Computed values

The neutral Ga vacancy (VGa) (site 4 of 4) in ordered GaTe0.25Se0.75 [P3m1] (32-atom supercell) was studied in rVV10 (remark: doubtful), where its total magnetization of the cell equals 0.383 μ_B and its largest atomic spin magnetic moment equals 0.054 μ_B.

Within r²SCAN, Ti incorporated on the Ga sublattice (TiGa) (site 1 of 4) in indium gallium aluminum phosphide (InGa4AlP6) [P3m1] (1/12 substitution) is found to have a total magnetization of the cell of 1 μ_B and a largest atomic spin magnetic moment of 0.747 μ_B.

A neutral Mo-on-Te antisite defect (MoTe) (next to 3 W) in ordered W0.5Mo0.5Se1.5Te0.5 [P3m1] (36-atom supercell) was studied in rev-vdW-DF2 (remark: doubtful: the moment doesn't fit the electron count, so bands are partly filled on this k-mesh), where its total magnetization of the cell equals 1.625 μ_B and its largest atomic spin magnetic moment equals 0.885 μ_B.

Within GGA-PBEsol, Mo incorporated on the Ta sublattice (MoTa) in tantalum oxide (Ta2O5) [Pmmn] (Mo doping level: 25%) (remark: doubtful: the moment doesn't fit the electron count, so bands are partly filled on this k-mesh) is found to have a total magnetization of the cell of 0.758 μ_B and a largest atomic spin magnetic moment of 0.700 μ_B.